Calculated properties

formula & symmetry & system & method & electronic density of states near the Fermi level (within about 0.4 eV) [states/eV per atom] & E$_{strained}$ − E$_{unstrained}$ [meV atom⁻¹] & uniaxial normal stress (compression negative) [GPa] \\
\hline
Ag13In3 & Amm2 & +1% uniaxial strain along [100] & HSE06 & 0.258 & 0.355 & 0.316 \\